Calculated properties

Compound; Space group; System; Functional; Remark; Result
ordered AlAs0.25Sb0.75; P3m1; (11-20) slab, d_slab = 6.4 Å; HSE06; -; theoretical band gap 1.18 eV
Sn3In3Y10; P-62m; -; MS1; -; electronic DOS in a window of about ±0.4 eV centered on the Fermi energy 0.787 states/eV per atom
V2TiBaO8; P-3m1; -; vdW-DF3-opt1; doubtful; reciprocal of the direction-averaged inverse hole effective mass 2.201 m_e
Cu7Al; Fm-3m; Zn substituting for Al, 1 in 4; HSEsol; -; electronic DOS in a window of about ±0.4 eV centered on the Fermi energy 0.218 states/eV per atom